migration of B along a Σ3 [1-10](112) symmetric tilt grain boundary in fcc-Rh | r2SCAN meta-GGA (remark: this method missed its lab check) | activation enthalpy of diffusion in the [1-10] direction, including any defect formation enthalpy 1.05 eV | activation enthalpy of diffusion in the [11-1] direction, including any defect formation enthalpy 2.71 eV | activation energy difference relative to bulk diffusion, along the easiest direction -1.11 eV | effective boundary activation energy with segregation, Q_gb + E_seg, minus the bulk activation energy (lowest-Q direction) -2.19 eV